DFT results

Q: What does r²SCAN give for PaPtP in P-6m2 (element: H)?
A: The average binding energy E$_b$ of H in the voids of the host lattice is -0.12 eV atom⁻¹ and the relative volume change on filling with hydrogen is 4.7 %.